Computed values

SevenNet-l3i5 (machine-learned potential) predicts that Zr₃CN₂ (C2/m) (C2/m order with 44% unlike pairs) has an energy of formation of -1.48 eV per atom.

r2SCAN gives SnTaS₄ (P3m1) (remark: doubtful: it includes the strain energy of another functional's geometry) an energy of formation of -0.80 eV per atom.

r2SCAN predicts that HfTa₂Nb₂N₅ (R3̄m) (remark: doubtful: it includes the strain energy of another functional's geometry) has an energy of formation of -1.19 eV per atom.

LDA gives PbSnS₂ (Pmm2) an energy of formation of -0.57 eV per atom.